Compound, Space group, Functional, Remark, Energy of mixing from ZrO2 and ZrS2 in the Pnma structure [meV/atom]
Zr4S5O3, No. 6, PBEsol, doubtful: the cell and its end members may not have kept one structure, 104.9